Calculated properties

Sr3CaAu4P4 [C2/m] | r2SCAN | volume per atom 22.6 A^3/atom
Ni1 Si1 Zn1 [Pmmm] | SevenNet-0 (machine-learned potential) | volume per atom 14.2 A^3/atom